Simulation summary

formula & system & functional & remark & result \\
\hline
(2×2)-O/Ru(0001) (0.25 ML, hcp hollow) & surface Ru atom (bonded to O and 9 Ru, and to Pt of the adsorbate; 1.1 Å below the adsorbate-free surface's top heavy atom; one of 3 alike) beside intact adsorbed Pt(MeCp)Me3, adsorbed at an areal density of 0.99/nm² & r2SCAN on r2SCAN+rVV10 geometries & partly dissociated, with a bond stretched by over 18% & Ru Bader charge (ground state) 0.29 e; final-state partial charge on Ru from Bader analysis, including the charge of the core hole -0.04 e; max–min spread in initial-state Ru 3d5/2 chemical shifts among like atoms 0.08 eV \\
interstitial Ru in amorphous AlN & in charge state +1, mean value across supercells & DFT (r2SCAN) & a learned potential made the glass & Bader charge on the ruthenium (Ru) atom at the migration transition state -0.05 e \\